Task: estimate the r2SCAN meta-GGA result for Mg25Al2O28 [C2/m].
Answer: bulk modulus 167 GPa

Task: estimate the r2SCAN meta-GGA result for the Pd16B3 (31-1) surface [No. 15].
Answer: surface energy 1.7 J/m2

Q: What does HSE06 hybrid DFT give for Sn3NbOF11 [No. 1]?
A: The calculated band gap is 4.3 eV.

Q: What does r2SCAN meta-GGA give for CsNb7W2Si18N36 [No. 187]?
A: The largest atomic moment is 0.30 μB and the magnetisation is 0.00 T.

Task: estimate the r2SCAN meta-GGA result for the Ta5Ge3 (111) surface [No. 140].
Answer: surface energy 2.2 J/m2

Q: What does HSE06 hybrid DFT give for Te3S2O15 [No. 2]?
A: The calculated least direct gap is 2.04 eV.

Task: estimate the r2SCAN meta-GGA result for CsSc10Te12 [No. 147].
Answer: volume 28 Å³/atom

Task: estimate the r2SCAN meta-GGA result for MoGaB [Cmcm].
Answer: shear modulus 133 GPa and Young's modulus 333 GPa

Task: estimate the r²SCANh result for PbBi7PdGa15O36 [No. 1].
Answer: calculated band gap 2.6 eV

Task: estimate the r²SCAN+rVV10 result for In4AsP3 [No. 38].
Answer: volume 26 Å³/atom

Q: What does HSE06 hybrid DFT give for Cu3Ga3Si5P8S4 [No. 82]?
A: The energy above competing phases is 30 meV/atom.

Q: What does r²SCAN+U+rVV10 give for Fe9Si12B3O40NH8 [No. 1]?
A: The bulk modulus is 40 GPa.

Task: estimate the rev-vdW-DF2 result for Pt4Br7F9 [No. 3].
Answer: density 6.39 g/cm³ and energy above competing phases 45 meV/atom

Q: What does r²SCAN+rVV10 give for PbBiCuO2Se [No. 129] (orbitals: Bi Cu O Pb Se)?
A: The share of Pb p at the bottom of a free layer's empty states is 0.00 %, the share of Se s at the bottom of a free layer's empty states is 9 % and the share of Se p at the bottom of a free layer's empty states is 3 %.

Task: estimate the r²SCAN+rVV10 result for CuAu2NbSe4 [No. 111].
Answer: shear modulus 20 GPa and Young's modulus 51 GPa

Q: What does HSE06 hybrid DFT give for Mg3Zn2O5 [No. 166]?
A: The calculated least direct gap is 4.75 eV.

Task: estimate the r²SCAN+rVV10 result for HfTiMoO7 [No. 11].
Answer: energy of formation -2.9 eV/atom

Task: estimate the r²SCAN+rVV10 result for TlSb3(N3)12 [No. 1] (remark: with spin-orbit coupling).
Answer: energy above competing phases 648 meV/atom

Q: What does r²SCAN+rVV10, against HSE06's band edges give for a H_i center in InSe [No. 166]?
A: The defect's donor level, below the conduction-band bottom is 0.59 eV, the defect's acceptor level, above the valence-band top is 0.97 eV, the defect's deepest level, from the nearer band edge is 0.59 eV and the formation energy of interstitial H⁺ at the valence-band top is 0.90 eV.

Q: What does r2SCAN meta-GGA give for CsGa4O(OH)3F8 [No. 1]?
A: The depth of the self-trapped hole's level is 3.74 eV and the hole self-trapping energy is 1.86 eV.

Task: estimate the r²SCAN+rVV10 result for MnPo2 [P-3m1].
Answer: energy of formation -0.2 eV/atom

Q: What does HSE06 hybrid DFT give for InAs2O6 [No. 161]?
A: The net moment is 0.0 μB/atom.

Q: What does r2SCAN meta-GGA give for the Ti5O4 (100) surface [No. 87]?
A: The surface energy is 1.6 J/m2.

Q: What does HSE06 hybrid DFT give for Ba4Sn3O10 [No. 64]?
A: The calculated least direct gap is 4.69 eV and the calculated band gap with spin-orbit coupling is 4.66 eV.

Q: What does r2SCAN meta-GGA give for Zr5Al2C3 [No. 166]?
A: The density is 5.48 g/cm³, the energy above competing phases is 30 meV/atom, the cohesive energy is 6.66 eV/atom and the states at Fermi level is 0.26 per eV per atom.

Q: What does HSE06 hybrid DFT give for Ag2SiTe3 [Cc]?
A: The energy of formation is -0.2 eV/atom.

Q: What does r2SCAN meta-GGA give for LaPtSb [F-43m]?
A: The calculated band gap is 0.3 eV.

Q: What does r2SCAN meta-GGA give for W9Al [No. 123]?
A: The energy of formation is 0.1 eV/atom.

Q: What does r2SCAN meta-GGA give for TaW4Bi [No. 129]?
A: The volume is 19 Å³/atom.

Q: What does r²SCAN+rVV10 give for the Er2RhSi3 (100) surface [No. 20]?
A: The surface energy is 1.6 J/m2.

Task: estimate the HSE06+D3 result for ScSbO2S [No. 62].
Answer: volume 16 Å³/atom

Q: What does r2SCAN meta-GGA give for the PdIn14Ge6S28 (010) surface [No. 2]?
A: The ionization energy is 5.4 eV.